[r2SCAN with a full core hole] amorphous InGaZnO4 (cooled at 3 K/ps), O atom (neighbours Ga at 1.86 Å (which has 4 O), Zn at 1.94 Å (4 O), In at 2.09 Å (5 O)), defect-free, quenched sample 1, 1 eV broadening, energy scale calibrated to ZnO's measured peak (remark: such values missed their lab check; a learned potential made the glass): X-ray absorption onset E_onset at the O K edge (0.25 Mb criterion) = 531.83 eV, centre of gravity of the oxygen K-edge X-ray absorption spectrum over 528–548 eV = 538.54 eV, O K-edge NEXAFS peak position (1st of 3) = 533.4 eV, energy position of oxygen K-edge XANES peak 2 of 3 = 537.6 eV, E_peak (O K-edge absorption, peak 3 of 3) = 543.4 eV